Compound  Symmetry  System  Functional  Remark  Density of states within about 0.2 eV of the Fermi energy [states/eV per atom]
tetragonal HfNbO₄  P4̄m2  +2% uniaxial deformation along [001]  GGA-PBE  -  0.653
orthorhombic YCuNi₄  Cmmm  -  GGA-PBEsol  -  0.922
orthorhombic TaVP₂  Imm2  -  SCAN  doubtful  0.216
trigonal SnMoTe₄  P3m1  -  DFT-LDA  -  0.655